Ca3Cu6As3Sb2P [P31m] / r²SCAN (remark: doubtful: the cell and its end members may not have kept one structure) / mixing enthalpy with respect to P3m1 CaCu$_{2}$AsSb and P3m1 CaCu$_{2}$AsP: 10.17 meV/atom